1. regular As-As bond with added F near the interface of Al2O3 on As-terminated In0.5Ga0.5As(001), in the In₀.₅Ga₀.₅As, 1.2 Å away from interface 1 with Al₂O₃, top (001) face, arsenic termination: HISS (remark: one site in one model; one charge is only metastable; the passivant doesn't stay bonded at the defect; includes a wider rearrangement of the stack; the same calculation in HSE06 missed its lab check) transition level above valence band of In0.5Ga0.5As (+1/0) -0.46 eV